Relaxed structures from a DFT study of interstitial O near the interface of amorphous Al2O3 on amorphous In3GaZn2O8

They can include metastable forms and reference structures, such as a clean host or a free molecule. Learned potentials proposed many of the starting structures, and made any amorphous part.

A periodic cell (Al52Ga10In30O159Zn20, charge +1, net moment 1 μB), relaxed in r2SCAN:
271
Lattice="11 0 0 0 11 0 0 0 26.1985" pbc="T T T"
O 0.329 10.08 0.214
O 7.543 9.488 0.253
In 8.232 3.527 0.413
In 2.555 3.758 0.648
O 5.538 7.173 0.617
Zn 6.937 0.252 0.812
Zn 3.599 0.352 0.779
O 9.231 5.191 0.999
Ga 5.729 5.285 1.047
In 3.467 7.467 1.105
In 9.4 9.127 1.085
O 5.977 3.206 1.156
O 1.32 7.749 1.164
O 3.853 5.231 1.42
In 0.091 6.047 1.417
Zn 0.048 2.432 1.632
O 9.181 2.247 1.718
O 3.275 9.686 1.736
O 3.293 2.05 1.914
Zn 1.341 9.735 1.959
O 1.044 3.984 2.273
O 5.85 0.119 2.431
O 9.449 7.504 2.405
O 0.865 0.803 2.571
O 8.86 10.537 2.579
O 6.534 5.649 2.749
Zn 8.465 5.741 2.704
In 5.328 2.131 2.792
O 3.954 7.277 3.165
Zn 4.128 5.205 3.419
Ga 10.328 0.112 3.52
Ga 2.341 1.557 3.472
Zn 8.877 2.746 3.539
O 0.578 6.526 3.611
O 0.245 9.454 3.629
In 4.302 9.478 3.554
O 7.165 1.986 3.926
O 9.449 4.525 4.006
Ga 10.206 7.751 4.11
In 7.277 10.72 4.139
O 4.709 3.541 4.204
O 6.163 8.947 4.222
O 3.561 0.392 4.265
In 0.652 4.452 4.311
Zn 2.321 7.14 4.276
O 10.058 1.527 4.621
In 6.427 6.908 4.552
O 2.654 5.308 4.823
O 1.771 2.59 4.891
O 8.554 7.147 5.007
O 2.955 8.74 5.203
Zn 1.192 9.516 5.36
In 6.32 2.891 5.613
O 8.865 10.187 5.565
O 6.865 5.005 5.663
O 10.87 8.112 5.893
Zn 4.321 0.511 6.031
O 6.363 0.52 5.973
In 8.967 5.026 6.044
In 3.146 3.891 6.169
O 5.154 6.93 6.238
O 0.113 4.845 6.311
In 9.172 1.056 6.482
Zn 1.168 1.61 6.522
O 4.514 2.382 6.598
O 8.15 2.965 6.734
In 8.908 8.433 6.826
O 1.225 10.677 6.853
Zn 0.408 6.577 7.048
In 3.896 8.268 7.084
Zn 5.863 5.486 7.279
O 10.624 1.948 7.58
O 9.377 6.453 7.647
O 4.32 10.307 7.594
O 2.117 2.858 7.741
O 1.802 7.77 7.858
O 7.165 8.755 7.918
O 4.176 4.721 8.045
In 6.455 10.778 7.972
Ga 0.951 9.485 8.195
O 8.376 0.557 8.4
In 3.991 2.55 8.678
In 7.756 2.798 8.809
O 10.204 9.179 8.774
O 5.93 1.715 8.877
O 6.837 4.842 8.886
In 0.383 3.05 9.109
Zn 8.632 5.644 9.23
O 4.394 8.026 9.195
O 9.434 3.898 9.722
Zn 2.299 7.521 9.787
In 6.577 8.168 9.819
O 1.849 9.662 9.823
In 3.988 10.101 9.82
O 3.324 1.078 10.021
In 4.828 5.232 9.99
In 9.283 0.178 10.22
O 6.099 10.202 10.194
Ga 10.17 8.107 10.323
O 1.832 3.792 10.394
O 8.52 7.252 10.391
O 10.923 1.385 10.463
Zn 1.566 0.435 10.643
O 0.54 6.954 10.637
O 4.639 3.288 10.706
O 7.891 1.753 10.797
Zn 5.904 1.611 10.877
O 3.224 6.333 11.029
O 6.04 6.517 11.077
O 9.874 9.57 11.517
Ga 3.032 2.821 11.564
In 9.006 3.158 11.798
In 1.435 5.364 11.813
O 3.801 9.512 11.98
Zn 7.834 6.563 12.152
O 2.054 1.402 12.308
In 4.553 7.441 12.265
O 10.884 3.831 12.425
O 7.898 4.694 12.634
O 5.339 1.226 12.676
O 6.299 8.521 12.703
Zn 5.601 10.335 12.753
O 2.864 4.148 12.857
Ga 0.486 1.995 12.986
O 9.7 1.544 13.105
Ga 9.922 9.042 13.298
O 8.751 7.619 13.524
In 2.582 9.336 13.611
O 0.649 8.534 13.82
O 0.731 5.803 13.855
O 3.473 7.445 13.997
Ga 5.86 2.091 14.192
O 5.638 3.941 14.207
Al 10.893 4.324 14.155
O 0.439 0.33 14.295
Al 7.476 4.288 14.309
Zn 3.82 4.53 14.383
O 7.643 2.5 14.538
O 0.833 2.914 14.621
In 7.137 8.509 14.62
O 6.327 10.443 14.667
O 1.657 10.984 14.661
O 9.369 9.961 14.835
Al 0.702 7.142 14.937
O 9.387 4.582 14.993
In 9.124 1.14 15.161
O 7.243 5.763 15.373
O 3.077 9.349 15.705
O 5.208 1.575 15.908
O 10.196 7.295 15.884
Al 3.649 7.595 15.877
O 4.04 5.758 15.962
Al 8.938 6.022 15.979
O 5.6 7.694 15.974
O 2.98 3.516 16.228
O 1.904 6.846 16.151
Al 6.131 0.077 16.28
Al 9.759 9.005 16.331
Al 1.176 2.633 16.356
Al 5.754 5.867 16.435
Al 1.941 10.477 16.469
O 10.357 2.094 16.636
O 8.078 8.472 16.645
Al 2.337 5.17 16.71
O 7.815 0.415 16.771
O 2.003 1.17 16.911
Al 4.518 2.878 16.942
O 0.314 9.741 16.946
O 0.63 4.3 16.971
O 5.733 4.178 17.221
Al 9.774 3.589 17.41
O 5.478 9.863 17.398
O 8.871 5.168 17.528
Al 6.529 8.295 17.508
O 8.039 2.889 17.846
O 3.809 7.763 17.874
O 6.601 6.426 17.987
Al 7.255 4.451 18.131
O 2.604 10.269 18.215
Al 7.905 1.229 18.339
Al 4.102 9.402 18.389
O 4.189 2.062 18.452
O 2.507 5.314 18.457
Al 0.794 9.642 18.72
Al 2.522 1.202 18.752
O 1.421 2.615 18.897
Al 2.68 6.971 18.978
Al 1.092 4.388 19.148
O 6.456 0.625 19.17
O 10.185 3.517 19.195
O 1.303 8.025 19.171
O 6.798 8.577 19.26
O 10.121 9.122 19.284
O 9.323 0.898 19.363
O 0.011 5.779 19.44
O 0.793 0.237 19.575
Al 10.871 1.88 19.574
Al 7.185 6.839 19.71
O 7.482 4.771 19.88
Al 10.634 7.46 19.925
Al 5.066 1.581 19.971
Al 9.407 5.066 19.972
O 8.898 6.841 20.049
O 4.506 9.388 20.161
Al 6.356 10.03 20.314
Al 9.446 10.382 20.286
O 3.343 0.914 20.406
O 3.398 6.809 20.573
O 1.796 4.364 20.943
O 5.899 6.424 20.88
O 5.893 2.87 20.97
O 7.944 10.25 21.094
O 0.397 1.927 21.313
Al 6.106 4.669 21.332
Al 4.8 7.796 21.326
O 5.545 0.401 21.394
Al 0.927 0.219 21.501
Al 3.77 10.52 21.502
O 9.82 4.661 21.645
O 0.133 7.45 21.632
O 2.053 9.855 21.554
Al 2.916 5.536 21.686
O 10.388 10.421 21.753
O 6.143 8.819 21.979
Al 1.336 3.124 22.117
O 4.334 4.6 22.217
Al 6.484 1.711 22.312
Al 1.673 8.187 22.411
Al 0.089 5.781 22.55
O 3.595 8.309 22.598
O 8.146 2.312 22.695
Al 7.523 9.601 22.682
O 7.156 4.879 22.833
O 1.861 6.342 22.845
O 2.734 2.433 23.012
Al 8.791 4.114 22.985
O 3.954 10.941 23.309
O 0.992 0.439 23.448
O 0.613 4.077 23.36
Al 4.114 3.42 23.522
O 8.943 8.916 23.492
Al 10.41 10.015 23.453
O 6.999 0.108 23.58
O 5.559 2.409 23.692
O 9.784 5.903 23.784
Al 2.625 0.884 23.9
O 0.709 8.829 23.872
O 4.965 6.455 24.068
Al 6.511 5.777 24.24
Al 4.105 7.923 24.225
Al 8.517 1.526 24.271
Al 9.205 7.391 24.439
Al 5.383 10.818 24.364
O 9.803 0.34 24.581
O 9.31 3.371 24.61
O 5.35 9.113 24.828
O 7.51 7.126 24.857
Al 0.034 3.872 24.988
O 3.977 3.401 25.303
Al 0.502 0.623 25.377
O 2.779 8.061 25.355
O 2.32 0.636 25.574
Al 5.659 2.603 25.598
O 6.553 4.613 25.574
Al 0.986 8.421 25.633
O 7.432 1.797 25.663
O 5.16 0.781 25.84
O 10.232 7.778 25.812
Al 6.513 8.228 25.84
O 0.43 2.348 25.871
O 0.997 4.974 25.978

A periodic cell (Al52Ga10In30O159Zn20, charge +1, net moment 1 μB), relaxed in r2SCAN:
271
Lattice="11 0 0 0 11 0 0 0 26.1985" pbc="T T T"
O 0.33 10.071 0.214
O 7.538 9.473 0.255
In 8.227 3.512 0.414
In 2.552 3.74 0.65
O 5.529 7.156 0.609
Zn 6.933 0.24 0.81
Zn 3.598 0.342 0.785
O 9.238 5.176 0.982
Ga 5.725 5.27 1.04
In 3.462 7.453 1.098
In 9.398 9.117 1.086
O 5.975 3.193 1.156
O 1.317 7.739 1.162
O 3.851 5.215 1.419
In 0.096 6.031 1.415
Zn 0.046 2.408 1.637
O 9.178 2.234 1.714
O 3.276 9.671 1.732
O 3.296 2.037 1.922
Zn 1.343 9.728 1.959
O 1.043 3.964 2.27
O 5.853 0.11 2.43
O 9.455 7.488 2.4
O 0.867 0.785 2.58
O 8.868 10.525 2.58
O 6.547 5.637 2.731
Zn 8.479 5.719 2.692
In 5.33 2.121 2.798
O 3.96 7.264 3.154
Zn 4.133 5.196 3.417
Ga 10.33 0.09 3.541
Ga 2.345 1.535 3.479
Zn 8.881 2.736 3.536
In 4.312 9.461 3.545
O 0.584 6.507 3.602
O 0.253 9.436 3.63
O 7.17 1.974 3.924
O 9.462 4.514 3.998
Ga 10.218 7.736 4.104
In 7.288 10.71 4.138
O 4.72 3.537 4.212
O 6.177 8.935 4.21
O 3.573 0.372 4.265
In 0.663 4.432 4.308
Zn 2.325 7.125 4.262
In 6.452 6.894 4.527
O 10.067 1.526 4.617
O 2.657 5.294 4.815
O 1.785 2.573 4.899
O 8.571 7.14 5.004
O 2.961 8.719 5.193
Zn 1.206 9.503 5.36
O 8.899 10.184 5.549
In 6.341 2.873 5.62
O 6.896 4.984 5.634
O 10.887 8.096 5.89
Zn 4.346 0.474 6.029
O 6.392 0.506 5.978
In 8.986 5.011 6.043
In 3.171 3.875 6.153
O 5.171 6.896 6.196
O 0.126 4.829 6.308
In 9.197 1.054 6.484
Zn 1.196 1.607 6.547
O 4.528 2.349 6.585
O 8.168 2.958 6.743
In 8.928 8.423 6.814
O 1.228 10.669 6.85
Zn 0.422 6.561 7.044
In 3.915 8.22 7.06
Zn 5.908 5.477 7.252
O 10.642 1.958 7.588
O 9.402 6.441 7.649
O 4.362 10.243 7.562
O 2.141 2.865 7.756
O 1.812 7.758 7.857
O 7.199 8.735 7.914
O 4.206 4.714 7.995
In 6.484 10.758 7.975
Ga 0.967 9.48 8.196
O 8.405 0.546 8.395
In 4.037 2.545 8.657
In 7.794 2.792 8.827
O 10.215 9.187 8.78
O 5.98 1.716 8.877
O 6.857 4.852 8.868
In 0.399 3.075 9.113
Zn 8.659 5.623 9.23
O 4.449 7.94 9.159
O 9.447 3.88 9.754
Zn 2.268 7.515 9.786
In 6.609 8.139 9.819
O 1.863 9.649 9.821
In 4.013 10.022 9.787
O 3.417 0.999 9.899
In 4.812 5.301 9.926
In 9.344 0.161 10.197
O 6.114 10.169 10.167
Ga 10.151 8.11 10.324
O 10.979 1.376 10.449
O 1.816 3.915 10.381
O 8.523 7.223 10.398
Zn 1.672 0.509 10.564
O 0.516 6.966 10.647
O 4.648 3.336 10.656
O 7.931 1.703 10.818
Zn 5.91 1.568 10.853
O 3.204 6.363 11.023
O 6.043 6.496 11.098
Ga 3.062 3.03 11.548
O 9.847 9.552 11.522
In 9.047 3.064 11.857
In 1.381 5.425 11.85
O 3.788 9.498 11.962
O 2.175 1.559 12.18
Zn 7.837 6.502 12.15
In 4.544 7.431 12.272
O 10.902 3.788 12.461
O 5.367 1.211 12.652
O 7.944 4.644 12.65
O 6.279 8.522 12.702
Zn 5.57 10.321 12.748
O 2.881 4.285 12.875
Ga 0.604 1.964 12.996
O 9.854 1.416 13.15
Ga 9.89 9.01 13.297
O 8.716 7.591 13.528
In 2.511 9.326 13.563
O 1.241 0.102 13.809
O 0.604 8.469 13.806
O 0.68 5.769 13.891
O 3.454 7.465 13.998
Ga 5.892 2.039 14.183
O 5.656 3.89 14.219
Al 10.895 4.263 14.197
Al 7.484 4.245 14.315
Zn 3.855 4.522 14.413
O 7.691 2.443 14.468
O 0.865 2.864 14.64
In 7.108 8.497 14.615
O 6.311 10.438 14.669
O 9.389 9.934 14.847
O 0.733 0.081 15.028
O 9.383 4.516 15.047
Al 0.659 7.117 14.956
In 9.174 1.098 15.165
O 7.231 5.732 15.376
O 2.929 9.395 15.631
O 5.233 1.571 15.909
O 10.156 7.268 15.904
Al 3.603 7.613 15.859
O 4.021 5.763 15.965
Al 8.918 5.986 15.99
O 5.569 7.693 15.967
O 2.983 3.507 16.241
O 1.881 6.842 16.153
Al 6.133 0.064 16.287
Al 1.188 2.61 16.385
Al 5.737 5.865 16.439
Al 9.716 8.975 16.352
Al 1.811 10.439 16.491
O 8.035 8.471 16.646
O 10.368 2.068 16.663
Al 2.325 5.162 16.703
O 7.822 0.393 16.771
O 2.036 1.135 16.876
Al 4.519 2.86 16.942
O 0.619 4.296 16.944
O 0.235 9.677 17.051
O 5.718 4.172 17.225
Al 9.764 3.579 17.393
O 5.441 9.859 17.393
O 8.854 5.157 17.55
Al 6.493 8.29 17.509
O 8.029 2.872 17.829
O 3.764 7.778 17.848
O 6.575 6.425 17.987
Al 7.241 4.428 18.133
O 2.554 10.242 18.222
Al 7.9 1.213 18.335
O 4.184 2.039 18.448
Al 4.069 9.406 18.393
O 2.488 5.306 18.451
Al 2.519 1.175 18.743
O 1.409 2.593 18.846
Al 0.768 9.612 18.791
Al 2.664 6.961 18.973
Al 1.081 4.373 19.149
O 6.448 0.61 19.166
O 10.181 3.503 19.184
O 1.288 7.997 19.218
O 6.779 8.57 19.26
O 9.307 0.89 19.373
O 10.104 9.101 19.368
O 10.999 5.761 19.458
O 0.771 0.228 19.594
Al 10.861 1.864 19.563
Al 7.169 6.831 19.706
O 7.465 4.744 19.879
Al 5.057 1.563 19.971
Al 9.391 5.043 19.97
Al 10.61 7.435 19.959
O 8.877 6.815 20.054
O 4.486 9.375 20.16
Al 6.34 10.018 20.317
Al 9.427 10.386 20.317
O 3.331 0.895 20.398
O 3.405 6.788 20.557
O 1.802 4.337 20.929
O 5.895 6.41 20.881
O 5.884 2.85 20.972
O 7.92 10.245 21.107
O 0.394 1.932 21.302
Al 6.1 4.652 21.328
Al 4.79 7.779 21.323
O 5.528 0.385 21.393
Al 0.908 0.222 21.524
Al 3.75 10.502 21.505
O 9.808 4.644 21.646
O 2.027 9.847 21.556
Al 2.913 5.519 21.672
O 0.099 7.436 21.665
O 10.361 10.443 21.785
O 6.126 8.804 21.978
Al 1.335 3.115 22.119
O 4.331 4.587 22.211
Al 6.476 1.69 22.314
Al 1.655 8.176 22.415
Al 0.076 5.764 22.558
O 3.58 8.3 22.59
O 8.138 2.292 22.694
Al 7.503 9.583 22.689
O 7.148 4.861 22.831
O 1.855 6.326 22.826
O 2.736 2.428 23.009
Al 8.779 4.092 22.985
O 3.941 10.927 23.311
O 0.61 4.068 23.36
O 0.992 0.452 23.454
Al 4.114 3.413 23.521
O 8.924 8.896 23.497
Al 10.385 9.995 23.47
O 6.983 0.092 23.581
O 5.554 2.396 23.692
O 9.776 5.878 23.797
Al 2.626 0.886 23.907
O 0.703 8.829 23.877
O 4.957 6.443 24.056
Al 6.501 5.763 24.236
Al 4.098 7.912 24.217
Al 8.518 1.518 24.274
Al 9.195 7.37 24.444
Al 5.371 10.805 24.366
O 9.796 0.325 24.593
O 9.306 3.349 24.606
O 5.344 9.098 24.824
O 7.5 7.108 24.858
Al 0.027 3.864 24.99
O 3.973 3.389 25.303
O 2.771 8.047 25.347
Al 0.501 0.615 25.376
O 2.32 0.632 25.581
Al 5.655 2.59 25.597
O 6.545 4.596 25.568
Al 0.982 8.414 25.635
O 7.427 1.783 25.662
O 5.154 0.769 25.84
O 10.227 7.772 25.809
Al 6.506 8.215 25.839
O 0.427 2.34 25.872
O 1 4.964 25.975

A periodic cell (Al52Ga10In30O159Zn20, charge +2), relaxed in r2SCAN:
271
Lattice="11 0 0 0 11 0 0 0 26.1985" pbc="T T T"
O 0.377 10.116 0.21
In 8.285 3.5 0.317
O 7.541 9.437 0.268
In 2.542 3.753 0.591
O 5.574 7.102 0.598
Zn 6.899 0.189 0.836
Zn 3.575 0.376 0.784
Ga 5.735 5.219 1.039
O 9.276 5.164 0.983
In 3.514 7.457 1.1
In 9.414 9.159 1.099
O 5.974 3.182 1.157
O 1.374 7.774 1.194
O 3.856 5.211 1.411
In 0.116 6.086 1.422
Zn 0.048 2.503 1.583
O 9.184 2.278 1.722
O 3.292 9.702 1.727
O 3.3 2.081 1.913
Zn 1.357 9.748 1.956
O 1.052 4.014 2.284
O 9.424 7.514 2.415
O 5.838 0.111 2.472
O 0.86 0.853 2.538
O 8.84 10.58 2.558
O 6.543 5.62 2.747
Zn 8.467 5.737 2.656
In 5.319 2.137 2.799
O 3.989 7.288 3.17
Ga 2.327 1.595 3.448
Zn 4.1 5.202 3.391
Ga 10.332 0.163 3.46
Zn 8.865 2.782 3.526
In 4.307 9.518 3.542
O 0.57 6.566 3.617
O 0.222 9.494 3.61
O 7.165 2.008 3.922
O 9.439 4.549 4.01
Ga 10.18 7.774 4.111
In 7.273 10.728 4.143
O 4.702 3.558 4.22
Zn 2.326 7.176 4.248
O 3.542 0.429 4.256
In 0.644 4.49 4.304
O 6.144 8.961 4.267
In 6.404 6.909 4.51
O 10.05 1.546 4.597
O 2.65 5.341 4.806
O 1.775 2.625 4.881
O 8.526 7.163 5.018
O 2.93 8.786 5.184
Zn 1.163 9.551 5.347
In 6.327 2.91 5.611
O 8.827 10.199 5.573
O 6.847 5.029 5.679
O 10.835 8.156 5.888
Zn 4.312 0.541 6.011
O 6.349 0.552 5.963
In 8.961 5.058 6.043
In 3.174 3.91 6.119
O 5.133 6.942 6.226
O 0.112 4.905 6.303
In 9.176 1.072 6.447
Zn 1.162 1.669 6.492
O 4.521 2.405 6.603
O 8.152 2.995 6.726
In 8.864 8.443 6.822
O 1.073 10.751 6.825
Zn 0.397 6.633 7.041
In 3.887 8.31 7.06
Zn 5.847 5.523 7.275
O 10.598 2.183 7.426
O 4.297 10.344 7.574
O 2.116 2.885 7.716
O 9.366 6.476 7.653
O 1.787 7.851 7.815
O 4.17 4.755 8.031
O 7.148 8.784 7.955
In 6.442 10.802 7.956
Ga 0.913 9.542 8.182
O 8.379 0.608 8.348
In 4.007 2.587 8.663
In 7.768 2.802 8.814
O 10.165 9.234 8.776
O 5.944 1.742 8.877
O 6.816 4.871 8.859
In 0.36 3.121 9.089
Zn 8.625 5.648 9.233
O 4.372 8.07 9.182
O 9.4 3.89 9.719
Zn 2.304 7.574 9.736
O 1.827 9.722 9.794
In 3.964 10.13 9.817
In 6.563 8.216 9.874
O 3.323 1.113 9.979
In 4.84 5.272 9.993
In 9.296 0.113 10.141
O 10.924 1.345 10.216
O 6.068 10.259 10.171
O 1.849 3.859 10.324
Ga 10.153 8.116 10.307
O 8.504 7.26 10.38
O 0.535 6.963 10.493
Zn 1.561 0.505 10.612
O 4.66 3.318 10.671
O 7.925 1.664 10.813
Zn 5.924 1.554 10.867
O 3.217 6.383 10.988
O 6.014 6.557 11.103
Ga 3.051 2.904 11.509
O 9.864 9.57 11.501
In 1.427 5.429 11.727
In 9.018 3.03 11.859
O 3.721 9.589 12.009
Zn 7.847 6.527 12.129
O 2.029 1.514 12.199
O 10.861 3.871 12.328
In 4.478 7.497 12.276
O 7.875 4.649 12.544
O 5.305 1.25 12.664
O 6.228 8.577 12.665
O 2.864 4.218 12.81
Zn 5.531 10.367 12.795
O 9.944 1.495 13.182
Ga 0.645 2.204 13.177
Ga 9.896 9.082 13.298
O 8.69 7.673 13.481
O 0.554 6.037 13.594
In 2.53 9.475 13.689
O 0.624 8.63 13.829
Al 10.749 4.57 13.969
O 3.408 7.527 14.004
Ga 5.861 2.093 14.183
O 5.628 3.933 14.193
Al 7.458 4.316 14.248
O 7.674 2.49 14.379
Zn 3.792 4.478 14.397
O 0.859 3.45 14.647
In 7.059 8.464 14.596
O 1.484 1.313 14.674
O 6.308 10.425 14.671
O 9.416 10.008 14.845
O 1.336 10.951 14.784
O 9.288 4.697 14.855
Al 0.685 7.192 14.872
In 9.09 1.124 15.135
O 7.18 5.79 15.331
O 10.175 7.3 15.834
O 2.987 9.338 15.769
O 5.237 1.565 15.903
Al 3.595 7.571 15.877
O 4.018 5.734 15.953
Al 8.879 6.056 15.958
O 5.555 7.687 15.981
O 1.845 6.731 16.078
Al 1.196 2.566 16.207
O 3.008 3.457 16.198
Al 6.123 0.049 16.291
Al 9.741 9.003 16.317
Al 5.728 5.847 16.438
O 10.36 2.118 16.482
Al 1.846 10.478 16.539
O 8.058 8.432 16.605
Al 2.32 5.097 16.716
O 7.808 0.38 16.774
Al 4.528 2.84 16.961
O 0.253 9.7 17.041
O 1.919 1.163 17.079
O 5.743 4.148 17.214
O 0.685 4.157 17.17
Al 9.823 3.529 17.445
O 8.88 5.098 17.449
O 5.46 9.841 17.41
Al 6.521 8.274 17.503
O 8.06 2.824 17.834
O 3.77 7.736 17.861
O 6.619 6.4 17.969
Al 7.286 4.391 18.101
O 2.56 10.217 18.277
Al 7.912 1.173 18.357
Al 4.075 9.372 18.395
O 4.192 2.018 18.467
O 2.54 5.277 18.461
Al 2.507 1.17 18.825
Al 0.782 9.586 18.797
Al 2.689 6.926 18.994
O 1.444 2.561 19.143
Al 1.114 4.33 19.128
O 6.466 0.565 19.197
O 10.139 3.441 19.249
O 1.296 7.951 19.206
O 6.825 8.538 19.253
O 9.321 0.846 19.392
O 10.123 9.052 19.376
O 0.003 5.698 19.486
O 0.753 0.175 19.682
Al 10.862 1.837 19.684
Al 7.202 6.796 19.692
O 7.495 4.703 19.861
Al 5.063 1.504 19.968
Al 9.41 4.991 20.049
Al 10.638 7.388 19.959
O 8.903 6.769 20.085
O 4.525 9.328 20.167
Al 6.376 9.969 20.331
Al 9.466 10.34 20.338
O 3.377 0.829 20.43
O 3.431 6.77 20.577
O 5.919 6.368 20.858
O 5.893 2.809 20.952
O 1.788 4.372 20.976
O 7.955 10.197 21.131
Al 6.104 4.617 21.299
Al 4.829 7.744 21.318
O 5.558 0.324 21.434
O 0.339 1.881 21.434
Al 3.772 10.428 21.543
Al 0.903 0.173 21.578
O 2.04 9.814 21.6
Al 2.953 5.499 21.688
O 0.163 7.367 21.667
O 9.783 4.633 21.753
O 10.372 10.368 21.831
O 6.181 8.736 21.98
Al 1.368 3.086 22.117
O 4.36 4.542 22.202
Al 6.439 1.666 22.274
Al 1.699 8.156 22.442
Al 0.175 5.717 22.6
O 3.641 8.317 22.589
O 8.126 2.13 22.695
Al 7.562 9.488 22.697
O 7.158 4.767 22.806
Al 8.71 3.854 22.919
O 1.947 6.341 22.861
O 2.771 2.362 22.973
O 0.723 4.064 23.37
O 3.952 10.885 23.361
O 0.996 0.384 23.517
Al 4.131 3.361 23.504
O 8.98 8.827 23.533
Al 10.434 9.953 23.523
O 5.572 2.334 23.69
O 7.037 10.975 23.66
Al 2.634 0.863 23.926
O 0.734 8.771 23.904
O 10.131 5.91 24.022
O 5.024 6.422 24.018
Al 6.551 5.703 24.213
Al 4.139 7.873 24.211
Al 8.361 1.232 24.254
Al 5.383 10.745 24.399
Al 9.301 7.333 24.513
O 9.786 0.273 24.625
O 9.274 3.459 24.567
O 5.388 9.039 24.832
Al 10.954 4.102 24.935
O 7.584 7.025 24.858
O 3.998 3.378 25.281
Al 0.48 0.705 25.383
O 2.823 8.041 25.357
O 2.306 0.782 25.613
Al 5.667 2.573 25.602
O 6.555 4.541 25.551
O 7.431 1.738 25.676
Al 1.032 8.428 25.664
O 0.351 2.457 25.834
Al 6.564 8.146 25.823
O 5.165 0.736 25.86
O 10.264 7.811 25.904
O 1.045 5.039 25.998
